Simulation summary

[r²SCAN on r²SCAN+rVV10 geometries] clean Ir(111) surface, surface Ir atom (bonded to 9 Ir, and to O of the adsorbate; level with the adsorbate-free surface's top heavy atom) beside intact adsorbed COS, coverage 0.98 per nm² (remark: at best metastable, as a reacted form is lower): ground-state QTAIM charge of Ir = 0.13 e, QTAIM charge of Ir in the presence of the core hole, including the hole's charge = -0.03 e